Calculated properties

We ran r2SCAN+rVV10 on the reaction MoF6 → MoF4* + F* + F* (in which further bonds part too) on clean W(110) surface (surface cell area 1.13 nm²) (remark: this method missed its lab check on barriers; a higher saddle may lie on the way; a structure isn't fully relaxed; other bonds change too; the saddle may be that of another motion) and found that its E<sub>a</sub> from the adsorbed state is 0.24 eV and its transition-state energy relative to the separated reactants is -3.24 eV. When the etch step (*N)2SiF2 + CH2F2(g) → (*N)SiF3 + *N(CH2F) (CH2F2 breaking the Si-N back bond; once the site has reacted with 1 HF; the site also has a dative bond to *NH2) on β-Si3N4(0001) with 6.0 NH2 and 6.0 NH per nm² (1.50 nm² cell) is calculated with r2SCAN+rVV10 (remark: this method missed its lab check on barriers), the intrinsic activation energy (relative to the adsorbed reactant) is 2.74 eV, the transition-state energy relative to the separated reactants is 2.34 eV and the reverse barrier is 2.55 eV. When the etch step Cl2(g) → Cl (held as an anion, near the surface but with no covalent bond to it) + Cl (on the site's own Si and its neighbour Ge), with the surface's Si-Ge (the named bond) parted (the first reaction of Cl2 near the Si-Ge dimer bond of (*Ge)2(*GeCl)SiCl; Ge in place of three of the site's Si neighbours) on Si(100)-(2×1), with one Cl on each dimer atom (1.18 nm² cell) is calculated with r2SCAN+rVV10 (remark: this method missed its lab check on barriers; another bond may react more easily), the intrinsic activation energy (relative to the adsorbed reactant) is 0.60 eV, the transition-state energy relative to the separated reactants is 0.39 eV, the reverse barrier is 0.57 eV and the E<sub>a</sub>,overall (largest rise from any state to a later one) is 0.60 eV. When the etch step (*O)2SiF2 + CHF3(g) → (*O)SiF3 + *OCHF2 (CHF3 breaking the Si-O back bond) on F-terminated α-quartz SiO<sub>2</sub>(0001) (9.7 F/nm²) (cell area 1.44 nm²) is calculated with HSE06-D3(BJ)//r2SCAN+rVV10 (remark: r2SCAN+rVV10 missed its lab check on barriers), the energy barrier from the adsorbed reactants to the transition state is 3.25 eV, the transition-state energy relative to the separated reactants is 3.11 eV, the reverse barrier is 1.71 eV and the overall activation barrier ΔE‡ (largest uphill difference between any state and a subsequent one) is 3.25 eV. We ran r2SCAN+rVV10 on the reaction Si-H + NH3 → Si-NH2 + H2 of one molecule with one Si-H bond in amorphous SiC:H with a hydrogen content of 42 at.% (simulation cell Si<sub>40</sub>C<sub>44</sub>H<sub>60</sub>) (at the bond with the most stable TS found) (remark: barely checked against measurements; the glass is a bond-switching model; probably about 0.2 eV too low, to judge by coupled cluster on molecules) and found that its reaction barrier measured from the molecule's most stable state beside the bond is 1.40 eV. When the reaction O-H* + In(NMe2)3 → O-In(NMe2)2* + HNMe2 (first ligand exchange) on hydroxylated wz-ZnO(0001) with 5.6 bridging OH per nm² (1.08 nm² supercell) is calculated with HSE06-D3(BJ)//r2SCAN+rVV10 (remark: r2SCAN+rVV10 missed its lab check on barriers; the polar slab has an unscreened field), the activation barrier from the adsorbed state is 0.47 eV, the transition-state energy relative to the separated reactants is -2.68 eV, the reverse barrier from the adsorbed products is 0.42 eV and the overall barrier height, largest energy difference between any state and a later, higher one, counting desorption is 0.63 eV. We ran RPBE//r2SCAN+rVV10 on the etch step *HfBr2 + HBr(g) → *HfBr2-Br + H (on 1 O) (HBr splitting its H-Br bond; once the site has reacted with 2 HBr) on uncovered monoclinic HfO<sub>2</sub> (001) (1.06 nm² supercell) (remark: not checked against measurements; the surface is metastable, as it has a lower form) and found that its intrinsic activation energy (relative to the adsorbed reactant) is 0.18 eV, its transition-state energy relative to the separated reactants is 0.29 eV and its E<sub>a</sub>,overall (largest rise from any state to a later one) is 0.29 eV. When the reaction SiH3CH3(g) → SiH2CH3* + H* (dissociative adsorption) at the two atoms of one dimer (bare Si and bare Si) on clean Si<sub>0.75</sub>Ge<sub>0.25</sub>(001)-(2×1) strained to Si (−1.0%) (2.36 nm² supercell) is calculated with r2SCAN+rVV10 (remark: this method missed its lab check on barriers; one random arrangement of the alloy), the activation barrier from the adsorbed state is 0.41 eV, the transition-state energy relative to the separated reactants is -0.26 eV, the reverse barrier is 2.02 eV and the E<sub>a</sub>,overall (largest energy increase from any state to a later one) is 0.41 eV. When the reaction PH3(g) + H* → PH2* + H2(g) (exchange with a surface group; the two bonds swap partners) at a surface Ge atom on hydrogen-covered germanium (111) surface (1.25 nm² supercell) is calculated with HSE06-D3(BJ)//r2SCAN+rVV10 with a CCSD(T) cluster correction (remark: not checked against measurements), the activation barrier from the adsorbed state is 2.36 eV, the transition-state energy relative to the separated reactants is 2.16 eV, the reverse barrier from the adsorbed products is 2.59 eV and the overall barrier height, largest energy difference between any state and a later, higher one, counting desorption is 2.36 eV. We ran rev-vdW-DF2//r2SCAN+rVV10 on the reaction C4H9S* → C4H8 + SH* at a full inhibitor layer of butanethiol (bound by BuSH → C4H9S* + ½ H2; 6.1 per nm²) on clean Co(0001) surface (surface cell area 1.47 nm²) (remark: r2SCAN+rVV10 missed its lab check on layers' densities and losses; a higher saddle may lie on the way) and found that its kinetic barrier is 2.10 eV. When the reaction RuCp2 → Ru(C5H5)* + C5H5* (RuCp2 = bis(cyclopentadienyl)ruthenium) on clean NiAl(110) (surface cell area 0.92 nm²) is calculated with RPBE//r2SCAN+rVV10 (remark: r2SCAN+rVV10 missed its lab check on barriers; a higher saddle may lie on the way; a lower path may exist; other bonds change too; the saddle covers only part of the step), the E<sub>a</sub> from the adsorbed state is 2.36 eV and the transition-state energy relative to the separated reactants is 2.59 eV. We ran rev-vdW-DF2//r2SCAN+rVV10 on the reaction H* + H* → H2(g) (recombinative desorption) at the two atoms of one dimer (Si-H and Si-H) on H-covered Si0.25Ge0.75(001)-2×1 (2.51 nm² cell) (remark: r2SCAN+rVV10 missed its lab check on barriers; one random arrangement of the alloy) and found that its activation energy barrier (E<sub>a</sub>) is 2.43 eV and its reverse barrier from the adsorbed products is 0.64 eV. When the ligand transfer F* + BCl3 → Cl* + BFCl2, which hands Cl to the added Hf atom (originally bonded to 6 F) on HfF<sub>4</sub>(100) with an extra HfF<sub>4</sub> formula unit (1.52 nm² supercell) is calculated with HSE06-D3(BJ)//r2SCAN+rVV10 (remark: r2SCAN+rVV10 missed its lab check on barriers; a higher saddle may lie on the way), the intrinsic activation energy (relative to the adsorbed reactant) is 0.53 eV, the transition-state energy relative to the separated reactants is -0.30 eV, the reverse barrier from the adsorbed products is 0.35 eV and the maximum energy climb along the path through desorption, from any state to a later one is 0.53 eV. We ran r2SCAN+rVV10 on the reaction C11H19O2* + H2O → Hthd + OH* at a full inhibitor layer of 2,2,6,6-tetramethyl-3,5-heptanedione (enol) (bound by Hthd → C11H19O2* + ½ H2; 1.3 per nm²) on clean Cu(111) surface (surface cell area 1.48 nm²) (remark: this method missed its lab check on layers' densities and losses; includes a rearrangement of the surface) and found that its E<sub>a</sub> from the adsorbed state is 0.43 eV. We ran rev-vdW-DF2//r2SCAN+rVV10 on the etch step (*Si)2(*SiH)Ge(OH) + H2O(g) → (*Si)(*SiH)Ge(OH)2 + *SiH (H2O breaking the Ge-Si back bond) on Si0.5Ge0.5(100)-(2×1), with one H on each dimer atom (at the Ge that starts bonded to O at 1.81, Si at 2.40, Si at 2.42 and Si at 2.46 Å, whose 2.42 Å bond breaks, 1.22 nm² cell) (remark: r2SCAN+rVV10 missed its lab check on barriers; one random arrangement of the alloy) and found that its energy barrier from the adsorbed reactants to the transition state is 1.70 eV, its transition-state energy relative to the separated reactants is 1.24 eV and its reverse barrier is 0.94 eV. We ran HSE06-D3(BJ)//r2SCAN+rVV10 on the ligand transfer O* + CF4 → O-CF3* + F*, which hands F to a top Al atom (originally bonded to 3 O) on bare (0001) face of alpha-phase Al<sub>2</sub>O<sub>3</sub> (1.37 nm² supercell) (remark: not checked against measurements) and found that its intrinsic activation energy (relative to the adsorbed reactant) is 1.89 eV, its transition-state energy relative to the separated reactants is 1.56 eV and its E<sub>a</sub>,overall (largest rise from any state to a later one) is 1.89 eV. When the reaction SiH2* → SiH* + H* (decomposition of an adsorbed fragment; the group's H moves to a surface Si atom that is bonded to its site) bridging neighbouring atoms of two dimers in one row (Si and Si) on otherwise clean Si(001) 2×1 surface with one C atom in the nearest equivalent outermost-layer site not bonded to the site (2.36 nm² supercell) is calculated with HSE06-D3(BJ)//r2SCAN+rVV10 (remark: r2SCAN+rVV10 missed its lab check on barriers; a state with two lone dangling bonds may have a lower, spin-polarized form), the activation energy barrier (E<sub>a</sub>) is 0.99 eV and the reverse barrier is 0.89 eV. We ran r2SCAN+rVV10 on the reaction AlMe3 → C3H8Al* + H* (by C-H scission; AlMe3 = trimethylaluminium) on Cu<sub>2</sub>O(100) with 5.6 bridging OH/nm² (model of native copper oxide) (surface cell area 1.43 nm²) (remark: this method missed its lab check on barriers; a lower path may exist) and found that its E<sub>a</sub> from the adsorbed state is 1.33 eV and its transition-state energy relative to the separated reactants is -0.11 eV. We ran optB88-vdW//r2SCAN+rVV10 on the reaction C5H7O2* + H2 → Hacac + H* at a full inhibitor layer of acetylacetone (enol) (bound by Hacac → C5H7O2* + ½ H2; 3.4 per nm²) on bare TiN(100) (1.78 nm² cell) (remark: r2SCAN+rVV10 missed its lab check on layers' densities and losses) and found that its E<sub>a</sub> from the adsorbed state is 1.38 eV, its transition-state energy relative to the separated reactants is 1.18 eV, its E(adsorbed products) − E(separated reactants) is 1.17 eV, its energy of the separated products relative to the separated reactants is 2.25 eV and its ΔE<sub>des</sub> (gaseous product) is 1.08 eV. We ran r2SCAN+rVV10 on the reaction OH* + MeSO3H → O3SMe* + H2O (surface group's replacement) on hydroxylated MgO(111) at a bridging OH density of 13.1 nm⁻² (0.91 nm² supercell) (remark: not checked against measurements; a higher saddle may lie on the way; a lower path may exist; the saddle covers only a later part of the step; the saddle may be that of another motion) and found that its reaction barrier referenced to the starting point of the path is 0.99 eV, its transition-state energy relative to the separated reactants is -0.66 eV and its reverse activation energy from an intermediate is 1.07 eV. When the reaction O-H* + SnBr4 → O-SnBr3* + HBr (first ligand exchange) on hydroxylated β-Ga<sub>2</sub>O<sub>3</sub>(010) surface (5.8 terminal OH nm⁻², 5.8 bridging OH nm⁻²) (1.37 nm² supercell) is calculated with ωB97M-V//r2SCAN+rVV10 (remark: r2SCAN+rVV10 missed its lab check on barriers; a higher saddle may lie on the way; a lower path may exist), the activation barrier from the adsorbed state is 1.55 eV, the transition-state energy relative to the separated reactants is -0.08 eV, the reverse activation energy from an intermediate is 1.38 eV and the overall barrier height, largest energy difference between any state and a later, higher one, counting desorption is 1.65 eV. We ran rev-vdW-DF2//r2SCAN+rVV10 on the reaction N-H* + GeCl4 → N-GeCl3* + HCl on a-Si<sub>2</sub>N<sub>2</sub>O surface with 1.7 NH<sub>2</sub> nm⁻², 3.4 OH nm⁻² and 3.4 NH nm⁻² (surface cell area 1.18 nm²) (remark: r2SCAN+rVV10 missed its lab check on barriers; includes a surface proton's move; its edge-sharing tetrahedra may be unusually reactive; one patch of a glass that a learned potential made; the slab has a lower form) and found that its E<sub>a</sub> from the adsorbed state is 0.69 eV. When the etch step *NbOF + *F → NbOF2(g) (the Nb is an adatom, and takes F from the terrace) on Nb(110) with a terrace F coverage of 3.3 nm⁻² (1.23 nm² supercell) is calculated with RPBE//r2SCAN+rVV10 (remark: not checked against measurements; a higher saddle may lie on the way; its electronic state is in doubt), the forward activation energy is 0.37 eV. When the reaction Hf(NEtMe)4 → Hf(NEtMe)3* + NEtMe* (Hf(NEtMe)4 = tetrakis(ethylmethylamido)hafnium) on amorphous WO<sub>3</sub> with 4.1 OH/nm² (model of the native oxide on W) (surface cell area 1.46 nm²) is calculated with HSE06-D3(BJ)//r2SCAN+rVV10 (remark: r2SCAN+rVV10 missed its lab check on barriers; from a constrained structure, not a true saddle; one patch of a glass that a learned potential made), the E<sub>a</sub> from the adsorbed state is 0.24 eV and the transition-state energy relative to the separated reactants is -1.58 eV.